Calculations on Hf2 Mo3 N6 Nb1 [P-62m, No. 189] with r2SCAN+SOC (remark: doubtful: it includes the strain energy of another functional's geometry) yield a formation energy referenced to the P-6m2 phases of NbMoN2 and HfMoN2 of -19.05 meV per atom.